According to r2SCAN+rVV10//rev-vdW-DF2, CH3CH2I* → CH3CHI* + H* on Ru(0001) with 2.9 trimethylenemethane units per nm² preadsorbed (1.02 nm² cell, tmm: trimethylenemethane) (remark: the same calculation in rev-vdW-DF2 missed its lab check on clean surfaces' barriers; further bonds break past the saddle) has an activation barrier relative to the adsorbed reactant of 1.18 eV, an activation barrier for the back reaction starting from separately adsorbed products of 1.15 eV and an apparent activation energy relative to the gas-phase reactant of 0.78 eV. At the transition-state theory on HSE06-D3(BJ)//r2SCAN+rVV10 with a CCSD(T) cluster correction level, the etch step (*Si)(*SiH)2SiBr + H2O(g) → (*Si)(*SiH)SiBr(OH) + *SiH2 (H2O breaking the Si-Si chain bond) on Si(110), with one H on each top Si atom (1.25 nm² cell) (remark: r2SCAN+rVV10 missed its lab check on barriers) shows a common logarithm of the rate in s⁻¹ per empty site for crossing the barrier from the gas at 1 Torr and 25 °C of -41.7, a common logarithm of the rate in s⁻¹ per empty site for crossing the barrier from the gas at 1 Torr and 250 °C of -22.8, a common logarithm of the rate in s⁻¹ per empty site for crossing the barrier from the gas at 1 Torr and 600 °C of -12.5 and a log₁₀[k(25 °C)/s⁻¹] for reaction from the adsorbed complex of -35.6. At the PBEsol on HSE06 geometries level, the N_C–Ti_Si center in 4H-carborundum (4H polytype, charge 0, spin 1/2, on the hexagonal site of C and the quasi-cubic site of Si, about Cs symmetry, nucleus: Si with 1 N at 1.83 Å and 3 C at 1.86 to 1.89 Å, 3.0 Å from the atom with the most spin) shows a Voronoi spin population of the atom of 0.017 electrons. According to PBEsol on r2SCAN geometries, vacancy-mediated migration of Si in RuTi (Pm-3m, #221) (Ru-site substitutional–vacancy pair, vacancy also on the Ru site) (remark: the same calculation in r2SCAN missed its lab check; a structure wasn't relaxed in its final electronic state; an upper bound) has a Q at fixed vacancy concentration of 3.81 eV.